DFT results

amorphous ternary oxide containing indium and gallium in a mole ratio of 2 to 1, O atom (bonded to 3 In and 1 Ga; 3.26 Å from the defect) at interstitial H (charge +1; as a hydroxyl; nearest metals In at 2.3 Å, In at 2.6 Å, In at 2.7 Å, In at 2.7 Å and Ga at 3.0 Å); r2SCAN (remark: such values missed their lab check; a learned potential made the glass); ¹⁷O QCC (C_Q): -3.80 MHz; ηQ: 0.78
amorphous ternary oxide containing gallium and zinc in a mole ratio of 2 to 1, O atom (bonded to 1 Ga and 2 Zn at 1.82 to 1.94 Å), pristine structure from quench run 3; r2SCAN with semicore states (remark: such values missed their lab check; a learned potential made the glass); ¹⁷O QCC (C_Q): 4.14 MHz
Ga₂O₃ in the amorphous phase, O atom (bonded to 3 Ga; 2.73 Å from the defect) at an O vacancy (charge 0; the missing O was bonded to 3 Ga; nearest metals Ga at 1.6 Å, Ga at 1.6 Å, Ga at 2.7 Å, Ga at 3.1 Å and Ga at 3.6 Å); HSE06 on r2SCAN geometries (remark: such values missed their lab check; a learned potential made the glass); ¹⁷O QCC (C_Q): 6.37 MHz
amorphous InGaZnO₄ quenched at 3 K/ps, O atom (bonded to 2 In and 1 Ga; 3.37 Å from the defect) at an O vacancy holding one H (charge -1; as H on metal; the missing O was bonded to 2 In and 1 Zn; nearest metals In at 1.8 Å, In at 1.9 Å, Zn at 2.2 Å, Ga at 3.3 Å and Zn at 3.5 Å); HSE06 on r2SCAN geometries (remark: such values missed their lab check; a learned potential made the glass; it may ionize in a larger cell; metals trap two of the electrons, and in HSE06 such forms are almost never as stable as charge +1); ¹⁷O QCC (C_Q): 5.86 MHz
amorphous ternary oxide containing indium and zinc in a mole ratio of 1 to 5, O atom (bonded to 3 In and 1 Zn; 3.26 Å from the defect) at an O vacancy holding one H (charge +1; as H on metal; the missing O was bonded to 1 In and 3 Zn; nearest metals In at 2.0 Å, Zn at 2.1 Å, Zn at 2.3 Å, Zn at 3.1 Å and Zn at 3.2 Å); r2SCAN (remark: such values missed their lab check; a learned potential made the glass); ¹⁷O QCC (C_Q): 1.97 MHz; ηQ: 0.85
amorphous multicomponent oxide with In, Ga and Zn cations in a mole ratio of 10:1:1, O atom (of a hydroxyl; neighbours Zn at 2.00 Å (which has 5 O), In at 2.26 Å (6 O), In at 2.33 Å (6 O); H at 0.979 Å; 0.98 Å from the defect) at an O vacancy holding two H (charge +2; as one H on metal and a hydroxyl; the missing O was bonded to 3 In and 1 Ga; nearest metals Ga at 1.8 Å, In at 2.2 Å, In at 2.5 Å, In at 2.8 Å and In at 3.6 Å); r2SCAN (remark: such values missed their lab check; a learned potential made the glass; includes a lasting rearrangement of the glass); ¹⁷O QCC (C_Q): -6.46 MHz; ηQ: 0.07
amorphous In-Zn oxide (In:Zn = 2:1), O atom (bonded to 2 In and 2 Zn at 2.00 to 2.22 Å), defect-free, quenched sample 4; r2SCAN with semicore states (remark: such values missed their lab check; a learned potential made the glass); ¹⁷O QCC (C_Q): 1.87 MHz
amorphous ternary oxide containing gallium and zinc in a mole ratio of 1 to 1, O atom (bonded to 1 Ga and 2 Zn; 2.75 Å from the defect) at an O vacancy (charge +2; the missing O was bonded to 4 Zn; nearest metals Zn at 2.3 Å, Zn at 2.5 Å, Zn at 2.7 Å, Zn at 2.7 Å and Ga at 3.3 Å); HSE06 on r2SCAN geometries (remark: such values missed their lab check; a learned potential made the glass); ¹⁷O QCC (C_Q): 5.94 MHz